Calculated properties

| Crystal | Symmetry | Functional | Enthalpy of formation [eV/atom] |
|---|---|---|---|
| monoclinic C14H20N2O2S | P21, #4 | r2SCAN+rVV10 | -0.17 |